Within r²SCAN, GaAl2P3 in P3m1 (-1.6% uniaxial strain along [0001]) is found to have a lowest Γ-point phonon frequency excluding acoustic modes (imaginary reported as negative) of 87.86 cm-1.

NaCuBi2O2Se2 in P-4m2 was studied in MACE-MPA-0 (machine-learned potential), where its lowest Γ-point phonon frequency excluding acoustic modes (imaginary reported as negative) equals -49.49 cm-1.

Within GGA-PBEsol, HfZrSiP in P-6m2 is found to have a lowest Γ-point phonon frequency excluding acoustic modes (imaginary reported as negative) of 84.23 cm-1.

Within HSE06, PbOsF6 in R-3m is found to have a lowest Γ-point phonon frequency excluding acoustic modes (imaginary reported as negative) of -538.4 cm-1.

Within LDA, HfMnRhGe in F-43m is found to have a lowest Γ-point phonon frequency excluding acoustic modes (imaginary reported as negative) of 177.9 cm-1.

Co5Pt4 in I4/mmm was studied in EAM (force field), where its lowest Γ-point phonon frequency excluding acoustic modes (imaginary reported as negative) equals 91.74 cm-1.

InHfZr2N4 in P2/m was studied in HSE06, where its lowest Γ-point phonon frequency excluding acoustic modes (imaginary reported as negative) equals 70.41 cm-1.

Within PET-OMat-S (machine-learned potential), Ag7Ni2 in I4/mmm is found to have a lowest Γ-point phonon frequency excluding acoustic modes (imaginary reported as negative) of 39.95 cm-1.

Within r²SCAN, LiCd2ScTe4 in I-42m is found to have a lowest Γ-point phonon frequency excluding acoustic modes (imaginary reported as negative) of 40.24 cm-1.

HgGa4As4S in R3m was studied in PET-OMat-S (machine-learned potential), where its lowest Γ-point phonon frequency excluding acoustic modes (imaginary reported as negative) equals 26.03 cm-1.

Fe2IrCo2NiGa2 in P-4m2 was studied in GGA-PBEsol, where its lowest Γ-point phonon frequency excluding acoustic modes (imaginary reported as negative) equals 118.7 cm-1.

Co5Pd4Ni in P3m1 was studied in PET-OMat-S (machine-learned potential), where its lowest Γ-point phonon frequency excluding acoustic modes (imaginary reported as negative) equals 36.41 cm-1.

Within MACE-MPA-0 (machine-learned potential), Ba2LuTaO6 in P4/mmm is found to have a lowest Γ-point phonon frequency excluding acoustic modes (imaginary reported as negative) of -188.5 cm-1.

Within PET-OMat-S (machine-learned potential), NbV7C8 in P3m1 is found to have a lowest Γ-point phonon frequency excluding acoustic modes (imaginary reported as negative) of 69.01 cm-1.

HgMg4S2Te3 in R3m was studied in PET-OMAD-S (machine-learned potential), where its lowest Γ-point phonon frequency excluding acoustic modes (imaginary reported as negative) equals 17.21 cm-1.

UV2 in Fd-3m (+1.5% [001] uniaxial strain) was studied in GGA-PBEsol, where its lowest Γ-point phonon frequency excluding acoustic modes (imaginary reported as negative) equals 92.01 cm-1.